Crystal, Symmetry, Case, Theory, Remark, Result, expt.
GaAl₂PSb₂ (010) surface, Cm, film thickness 8.4 Å, HSEsol, -, calculated min. direct gap 1.631 eV, -
In₂CS, P4̄m2, -, MS1, -, volume per atom 21.0 Å³/atom, -
SrLiSn, P6̄m2, -, r2SCAN+SOC, -, density of states N(E) averaged over approximately EF ± 0.4 eV 0.259 states/eV per atom, -
AlB2-type NbB2, P6/mmm, -, SevenNet-l3i5 (machine-learned potential), -, volume per atom 9.4 Å³/atom, -
BaAuGe, P-6m2, "(11-20) surface, 11.1 Å film", PBEsol, -, work function φ 3.34 eV, -
TiPd₄Ni₃Ge₄ (001) surface, P4̄2m, film thickness 6.4 Å, HISS, -, calculated band gap 0.00 eV, -
PtCu3, I4/mmm, -, HSE06, -, calculated band gap 0.00 eV, "PtCu3 (disordered fcc (A1), Fm-3m): band gap = 0 eV (metallic, no gap)"
FePd4CoPt3, Cm, -, r²SCAN, -, density of states N(E) averaged over approximately EF ± 0.4 eV 0.800 states/eV per atom; spin polarisation in the vicinity of the Fermi level -33.45 %; max. atomic spin moment ms 3.417 μ_B, -
Ba₃SiO₅, I4/mcm, "Rh substitutional on Si (Rh_Si), substitution level 1/4", B3PW91, -, calculated occupied-unoccupied gap 2.275 eV; total spin moment per cell 1 μ_B; max. atomic spin moment ms 0.560 μ_B, -
Cs₂H₂SSe, P1, "neutral H vacancy (V_H) (next to 1 S), 36 atoms/cell", HLE17, -, total spin moment per cell 1 μ_B, -
Ti₂VS₃, P6₃22, -, HSE06, doubtful: it includes the strain energy of another functional's geometry, alloy formation enthalpy from the P63/mmc parent compounds TiS and VS -0.922 meV per atom, -
Cu2AlGaSeTe3, Cm, -, MACE-MPA-0 (machine-learned potential), -, volume per atom 26.9 Å³/atom, -
InGa₄N₂As₃ (112̄0) surface, R3m, film thickness 5.6 Å, PBEsol, doubtful: the cell's symmetry or starting geometry may have kept it from a lower structure, calculated min. direct gap 0.513 eV, -
Al₄PAs₂Sb, I4̄2m, "Sn substitutional on Al (Sn_Al), substitution level 1/16", HSE06, -, calculated largest eigenvalue gap in the neighborhood of the Fermi level 1.368 eV; calculated occupied-unoccupied gap 0.000 eV, -
MnRh₃Pt (010) surface, P2₁/m, film thickness 5.7 Å, PBEsol, not the ground state, mean nearest-neighbour (NN) spacing 2.590 Å; slab thickness between the outermost nuclei 3.821 Å; minimum interatomic distance 2.548 Å, -
RaMoF₆, R3̄m, "Cl substitutional on F (Cl_F), substitution level 1/18", r²SCAN, -, total spin moment per cell 6 μ_B; max. atomic spin moment ms 1.249 μ_B, -
NaCu₂N, P4/mmm, -, RPA@r2SCAN, doubtful: the cell and its end members may not have kept one structure, alloy formation enthalpy from the Pm3̄m parent compounds Cu₃N and Na₃N -158.3 meV per atom, -
Ti₄AuC₂As (112̄0) surface, P6̄m2, film thickness 4.6 Å, r2SCAN+SOC, -, work function φ 3.96 eV, -
Zr₄NiGa (100) surface, I422, film thickness 6.7 Å, r²SCAN, -, work function φ 3.15 eV, -
CaMnCl₆, C2, "freestanding sheet, 1-layer", HISS, -, calculated band gap 2.96 eV, -
Pt₄Sn, C2/c, "neutral Sn vacancy (V_Sn), 30-atom host supercell, Pt-rich regime", HSE06, doubtful: it includes the strain energy of another functional's geometry, energy of formation 1.45 eV, -
MnFe2Si, Fm-3m, "Cr substituting for Mn, 1 in 8", PBEsol, -, density of states N(E) averaged over approximately EF ± 0.4 eV 0.870 states/eV per atom; spin polarisation in the vicinity of the Fermi level 83.25 %; total spin moment per cell 22.99 μ_B; max. atomic spin moment ms 2.450 μ_B, -
ordered Cd₀.₇₅Zn₀.₂₅S (112̄0) surface, R3m, film thickness 8.1 Å, HSE06, -, calculated band gap 2.80 eV, -
Ti₆GaSn₂, P31m, "neutral Sn self-interstitial (Snᵢ), 27 atoms/cell", PBEsol, -, maximum atomic displacement in the host lattice 1.613 Å, -
Mg₂Mo₄Ni₅Rh, I4/mmm, -, r²SCAN, -, volume per atom 13.4 Å³/atom, -
YCu₆O₈Cl, Fm3̄m, "Ni substitutional on Cu (Ni_Cu), substitution level 1/12", PBEsol, -, substitutional energy -0.45 eV, -
SrCa₃Hf₄Sb₈, R3̄m, -, PET-OMat-S (machine-learned potential), -, elastic constant C44 44.19 GPa; maximum zone-centre vibrational frequency of the computational cell 182.2 1/cm; alloy formation enthalpy from the R3̄m parent compounds CaHfSb₂ and SrHfSb₂ 4.349 meV per atom; Voigt-Reuss-Hill Poisson ratio ν_VRH 0.294; polycrystalline P-wave velocity 3.656 km/s; transverse acoustic velocity vT in polycrystalline form 1.975 km/s, -
La₂Pt₂Si₃Ge, Amm2, -, r²SCAN, -, ΔEf -1.11 eV per atom, -
tetragonal zircon BiVO₄, -, "Ag substitutional on vanadium (Ag_V), substitution level 1/6", DD-r2SCANH, doubtful, total spin moment per cell 2 μ_B, -
Ga₄Al₃P₃As₄, Cm, -, r2SCAN50, -, calculated largest eigenvalue gap in the neighborhood of the Fermi level 4.113 eV; calculated occupied-unoccupied gap 4.113 eV, -
TaWMo₃ (010) surface, Cm, film thickness 4.5 Å, r²SCAN, -, density of states N(E) averaged over approximately EF ± 0.2 eV 1.118 states/eV per atom, -
HgInPSe (112̄0) surface, R3m, film thickness 6.3 Å, WC, -, valence band maximum below the vacuum level 5.29 eV, -